Computed values

| Crystal | Symmetry | Functional | Maximum spin polarization of the current over all directions [%] | Maximum altermagnetic spin splitting [eV] | Mean altermagnetic band splitting [eV] |
|---|---|---|---|---|---|
| MnLaSbO6 | P312 | r2SCAN+U | 0.0 | 0.00 | 0.000 |